Formula, Symmetry, System, Functional, Remark, Frequency of the lowest Γ-point optical mode (negative values denote imaginary frequencies) [cm^-1]
hcp Fe, P6_3/mmc, "(10-10) plane strained biaxially by +2.25%, remaining dimensions unchanged", GGA-PBE, doubtful, 215.9